Computed values

Task: estimate the r2SCAN+SOC result for the (010) surface of PtAg3 (C2/m) (7.1 Å film).
Answer: mean density of states in a window of roughly ±0.2 eV centred on EF 0.286 states/eV per atom

Task: estimate the r2SCAN result for LuNiAl2 (Cmcm, No. 63).
Answer: mean density of states in a window of roughly ±0.2 eV centred on EF 0.372 states/eV per atom

Q: What does HSE06 give for the (110) surface plane of Mn3IrSi (P2_13, No. 198) (8.8 Å thick layer)?
A: The mean density of states in a window of roughly ±0.2 eV centred on EF is 0.276 states/eV per atom, the spin polarization near the Fermi level is 6.86 % and the largest local magnetic moment (spin contribution) is 4.001 μB.

Q: What does PBEsol give for the (001) surface plane of TaNbGe (Pnma, No. 62) (8.4 Å thick layer)?
A: The mean density of states in a window of roughly ±0.2 eV centred on EF is 0.611 states/eV per atom.

Q: What does BEEF-vdW give for the (11-20) surface plane of Ti4BiN2S (P-6m2, No. 187) (6.4 Å thick layer)?
A: The mean density of states in a window of roughly ±0.2 eV centred on EF is 0.698 states/eV per atom.

Q: What does TM give for the (11-20) surface plane of CrB2 (R-3m, No. 166) (8.7 Å thick layer)?
A: The mean density of states in a window of roughly ±0.2 eV centred on EF is 0.392 states/eV per atom, the spin polarization near the Fermi level is 4.39 % and the largest local magnetic moment (spin contribution) is 1.310 μB.

Q: What does HSE06+D3(BJ) give for a sheet of Ta2Se (P4/nmm) (3 layers)?
A: The mean density of states in a window of roughly ±0.2 eV centred on EF is 0.543 states/eV per atom.

Q: What does r2SCAN give for the (110) surface plane of TiTaWAl (F-43m, No. 216) (6.7 Å thick layer)?
A: The mean density of states in a window of roughly ±0.2 eV centred on EF is 0.593 states/eV per atom.

Task: estimate the HSE06 result for MgSc2O (R3m, No. 160).
Answer: mean density of states in a window of roughly ±0.2 eV centred on EF 0.593 states/eV per atom and average Fermi velocity 3.618 10⁵ m/s

Q: What does r2SCAN give for the (101) surface plane of Ti5CrRh4 (P4/mmm, No. 123) (11.7 Å thick layer) (remark: doubtful)?
A: The mean density of states in a window of roughly ±0.2 eV centred on EF is 0.619 states/eV per atom, the spin polarization near the Fermi level is 12.03 % and the largest local magnetic moment (spin contribution) is 3.364 μB.

Task: estimate the LDA result for the (110) surface plane of Y6AsN2S2 (C2/m, No. 12) (10.6 Å thick layer).
Answer: mean density of states in a window of roughly ±0.2 eV centred on EF 0.514 states/eV per atom

Task: estimate the vdW-DF2 result for the (100) surface of Ag8In (I4/mmm) (8.7 Å film).
Answer: mean density of states in a window of roughly ±0.2 eV centred on EF 0.334 states/eV per atom

Q: What does HISS+SOC give for the (100) surface plane of MgHfBi (P4/nmm, No. 129) (10.8 Å thick layer)?
A: The mean density of states in a window of roughly ±0.2 eV centred on EF is 0.329 states/eV per atom.

Task: estimate the HSE06 result for the (100) surface of Co4PtNi8 (C2/m) (11.7 Å film).
Answer: mean density of states in a window of roughly ±0.2 eV centred on EF 0.232 states/eV per atom, spin polarization near the Fermi level -5.76 % and largest local magnetic moment (spin contribution) 2.278 μB

Q: What does HSE06 give for a (100) film of ScPd7Ge2 (about 8 Å thick (on the ordered crystal's own axes))?
A: The mean density of states in a window of roughly ±0.2 eV centred on EF is 0.282 states/eV per atom.

Q: What does HSE12s+SOC give for the (010) surface plane of YTaN2 (Pnma, No. 62) (6.4 Å thick layer)?
A: The mean density of states in a window of roughly ±0.2 eV centred on EF is 0.396 states/eV per atom.

Q: What does r2SCAN give for the (11-20) surface plane of TiVN (P3m1, No. 156) (4.3 Å thick layer)?
A: The mean density of states in a window of roughly ±0.2 eV centred on EF is 0.752 states/eV per atom.

Task: estimate the HSE03+SOC result for the (010) surface plane of TaNbMoP3 (Cm, No. 8) (4.9 Å thick layer).
Answer: mean density of states in a window of roughly ±0.2 eV centred on EF 0.320 states/eV per atom

Task: estimate the r2SCAN result for the (100) surface plane of Ti2TaW2Mo4 (C2/m, No. 12) (19.1 Å thick layer).
Answer: mean density of states in a window of roughly ±0.2 eV centred on EF 0.801 states/eV per atom

Task: estimate the r2SCAN result for the (101) surface plane of PdAuIn4 (P4/mmm, No. 123) (14.9 Å thick layer).
Answer: mean density of states in a window of roughly ±0.2 eV centred on EF 0.414 states/eV per atom

Q: What does WC give for a film with its surfaces parallel to the (010) planes of PtNi2 (approximately 11 Å thick, with Pd on the outermost Ni sites)?
A: The mean density of states in a window of roughly ±0.2 eV centred on EF is 1.506 states/eV per atom, the spin polarization near the Fermi level is -50.63 % and the largest local magnetic moment (spin contribution) is 0.783 μB.

Task: estimate the HSE06 result for a film with its surfaces parallel to the (10-10) planes of AuGa (approximately 10 Å thick, with Pb on the outermost Ga sites) (remark: doubtful).
Answer: mean density of states in a window of roughly ±0.2 eV centred on EF 0.311 states/eV per atom

Q: What does PBEsol give for the (100) surface plane of CaAu2GaGe (P4/nmm, No. 129) (6.4 Å thick layer)?
A: The mean density of states in a window of roughly ±0.2 eV centred on EF is 0.605 states/eV per atom.

Task: estimate the vdW-DF3-opt1 result for the (100) surface plane of Y2ScGe2 (P4/mbm, No. 127) (10.9 Å thick layer).
Answer: mean density of states in a window of roughly ±0.2 eV centred on EF 0.936 states/eV per atom

Q: What does HISS give for the (100) surface of LaPdAgSn2 (P4/nmm) (6.8 Å film)?
A: The mean density of states in a window of roughly ±0.2 eV centred on EF is 0.562 states/eV per atom.

Task: estimate the r2SCAN result for the (10-10) surface plane of Mg3La3Pd2In (P-62m, No. 189) (13.0 Å thick layer).
Answer: mean density of states in a window of roughly ±0.2 eV centred on EF 0.801 states/eV per atom

Q: What does PBEsol give for a film with its surfaces parallel to the (10-10) planes of Pt (approximately 10 Å thick, with Ag on the outermost Pt sites)?
A: The mean density of states in a window of roughly ±0.2 eV centred on EF is 0.779 states/eV per atom.

Task: estimate the PBEsol result for the (100) surface plane of Sc2Zn (Pnma, No. 62) (9.2 Å thick layer).
Answer: mean density of states in a window of roughly ±0.2 eV centred on EF 1.040 states/eV per atom

Q: What does HSE06 give for the (0001) surface of MoRu2 (P63/mmc) (6.5 Å film)?
A: The mean density of states in a window of roughly ±0.2 eV centred on EF is 0.882 states/eV per atom.

Q: What does r2SCAN give for the (010) surface plane of La2PdCu (Amm2, No. 38) (5.9 Å thick layer)?
A: The mean density of states in a window of roughly ±0.2 eV centred on EF is 0.895 states/eV per atom.

Task: estimate the HSE06 result for the (010) surface plane of PtAu4Ag (Cmc2_1, No. 36) (14.8 Å thick layer) (remark: doubtful: the cells may differ in a second way, such as a distortion that only some of them made, so their differences needn't come from the stated change).
Answer: mean density of states in a window of roughly ±0.2 eV centred on EF 0.291 states/eV per atom

Task: estimate the r2SCAN result for the (100) surface plane of CaNiSi3 (I4mm, No. 107) (8.1 Å thick layer).
Answer: mean density of states in a window of roughly ±0.2 eV centred on EF 0.389 states/eV per atom